Computed values

At the GGA-PBEsol level, a neutral Tl vacancy in TlGaO2 (Ima2) (32-atom cell, from the pure elements) shows a defect formation enthalpy ΔHf of 1.54 eV.